Calculated properties

Compound & System & Method & Remark & C_Q(¹¹⁵In) [MHz] \\
\hline
a-InGaZnO₄ (cooling rate 270 K/ps) & In atom (bonded to 5 O; to 6 O without the defect; 2.53 Å from the defect) at an O vacancy holding two H (charge 0; as two H on metals; the missing O was bonded to 2 In and 2 Ga; nearest metals Ga at 1.8 Å, In at 2.1 Å, Ga at 2.4 Å, In at 2.5 Å and In at 3.6 Å) & HSE06 on r2SCAN geometries & such values missed their lab check, which had only other elements; a learned potential made the glass & -176 \\